Computed values

Q: What does GGA-PBEsol give for the orthorhombic Zn₂CdTe₃(100) surface (Cmc2₁, orthorhombic) (film 6.6 angstroms in thickness)?
A: The E_vac − E_VBM is 5.6 eV.